Simulation summary

At the PBEsol level, Cs$_{2}$Be$_{2}$PAs (space group P-6m2) shows an elastic modulus C$_{44}$ of 19.59 GPa, an isotropic Poisson ratio (VRH) of 0.203, a polycrystalline longitudinal sound velocity of 4.360 km/s, a transverse acoustic velocity v$_{T}$ in polycrystalline form of 2.660 km/s and an elastic Debye temperature θ$_{D}$ of 300.8 K.